First-principles data

Formula & Space group & Theory & Result \\
\hline
BaPtAl & P4/nmm, #129 & r²SCAN+rVV10 & density 7.59 g/cc; atomisation energy per atom 4.89 eV/atom; electronic density of states at the Fermi level N(E$_F$) 0.62 per eV per atom \\
SrThSb & I4/mmm, #139 & r²SCAN+rVV10 & density 7.32 g/cc; energy relative to the most stable decomposition products 47 meV atom⁻¹; atomisation energy per atom 4.60 eV/atom; electronic density of states at the Fermi level N(E$_F$) 0.49 per eV per atom \\
BeCrO4 & I-4 & r²SCAN+rVV10 & density 2.55 g/cc; energy relative to the most stable decomposition products 20 meV atom⁻¹; atomisation energy per atom 5.29 eV/atom \\
CaAcGe$_3$ & Cmcm, #63 & r2SCAN & density 6.27 g/cc; energy relative to the most stable decomposition products 23 meV atom⁻¹; atomisation energy per atom 4.16 eV/atom; electronic density of states at the Fermi level N(E$_F$) 0.48 per eV per atom \\